First-principles data

We ran hybrid DFT (HSE06) on Cl-decorated O vacancy near the interface of amorphous SiO$_2$ on amorphous InGaZnO$_4$ (3.3 Å deep in a-InGaZnO$_4$, measured from interface 1) (remark: one site in one model; shallow levels aren't counted; includes a wider rearrangement of the stack) and found that its stable charge q between the valence and conduction band edges of a-InGaZnO$_4$ is 1 e.
When an O vacancy near the interface of amorphous HfO2 on amorphous InGaZnO4 (4.4 Å into the amorphous HfO2 from interface 2, at a site bonded to 3 Hf) is calculated with TASK (remark: one site in one model; shallow levels aren't counted; a lower structure may be missing), the stable charge q between the valence and conduction band edges of a-InGaZnO$_4$ is 2 e.
When V_O near the a-Al$_2$O$_3$/a-InGaZnO$_4$ interface (a-Al$_2$O$_3$ side, 0.4 Å from interface 2, local coordination 2 Al + 2 In) is calculated with TASK (remark: one site in one model; shallow levels aren't counted; includes a wider rearrangement of the stack; a lower structure may be missing), the stable charge q between the valence and conduction band edges of a-InGaZnO$_4$ is 2 e.